{"compound": "carbon at a Σ19 [1-10](116) symmetrical tilt grain boundary in body-centered cubic tungsten", "system": "interstitial, 1.62 solute atoms per nm²", "method": "DFT (r2SCAN)", "nearest-neighbor C-W distance (shortest) [Å]": 2.18, "Q_Bader of solute C [e]": -1.62, "GB expansion along the plane normal, referenced to the clean GB [Å]": 0.00}